{"formula": "orthorhombic SiS", "sg": "No. 36", "case": "+3% (010) biaxial strain", "xc": "HSE06+D3(BJ)", "lowest optical phonon frequency at Γ (imaginary shown as negative) [cm^-1]": 33.06}
{"formula": "monoclinic LiVF₆", "sg": "No. 12", "xc": "r2SCAN+D3(BJ)", "remark": "without LO-TO splitting", "ω_max(Γ) [cm^-1]": 692}
{"formula": "KSeO2F", "sg": "P21/m", "xc": "hybrid DFT (HSE06)", "average volume per atom [Å3/atom]": 19.4}
{"formula": "trigonal In₂GaP₃", "sg": "No. 156", "case": "-2.25% (0001) biaxial strain", "xc": "PET-OMat-S (machine-learned potential)", "strain energy [meV per atom]": 10.95, "half-trace of the in-plane stress tensor (compression negative) [GPa]": -3.269}
{"formula": "hexagonal MnAgGa", "sg": "No. 194", "xc": "DFT (PBEsol)", "remark": "without LO-TO splitting", "ω_max(Γ) [cm^-1]": 221}
{"formula": "CsCl-type CoSi", "xc": "DFT (r2SCAN)", "average volume per atom [Å3/atom]": 10.5}
{"formula": "Pb2C", "sg": "I-4m2", "xc": "HISS", "average volume per atom [Å3/atom]": 24.1}
{"formula": "cubic BaSrMgMoO₆", "sg": "No. 216", "case": "at p = 15 GPa", "xc": "DFT (r2SCAN)", "lattice parameter along the a axis [Å]": 7.771, "mass density [g/cm3]": 6.244, "average nearest-neighbor distance ⟨d_NN⟩ [Å]": 2.073, "distance from molybdenum to the closest atom in its first coordination shell [Å]": 1.891, "longest center-to-vertex distance in the Mo coordination polyhedron [Å]": 1.891, "change in cell volume [%]": -8.411}
{"formula": "orthorhombic Ga₂SSe₂", "sg": "No. 44", "xc": "hybrid DFT (HSE06)", "average volume per atom [Å3/atom]": 24.6}
{"formula": "trigonal Ga₂AlAs₃", "sg": "No. 156", "case": "at p = 4 GPa", "xc": "DFT (PBEsol)", "remark": "doubtful: two programs disagree under PBEsol", "κ_L,c(300 K) [W/m·K]": 29.53}
{"formula": "B2 RuTi", "xc": "DFT (PBEsol)", "incompressibility [GPa]": 234}
{"formula": "hexagonal LaTeF", "sg": "No. 187", "xc": "B3PW91", "calculated direct gap E_g,dir [eV]": 1.842}